LAK on r²SCAN geometries run on a-InGaZnO4 at a low density of 5.53 g/cm³, O atom (bonded to 2 Ga and 1 Zn; 3.69 Å from the defect) at interstitial H (charge -1; as H on metal; nearest metals Zn at 1.6 Å, Ga at 2.0 Å, Zn at 3.0 Å, Zn at 3.1 Å and In at 3.2 Å) (remark: such values missed their lab check; a learned potential made the glass; usually not the lowest form at this charge) finished: ¹⁷O NMR quadrupolar coupling parameter C_Q = 3.71 MHz